Within PBEsol, Ti4NiGaN2 (P-6m2) is found to have a formation energy of -1.2 eV per atom.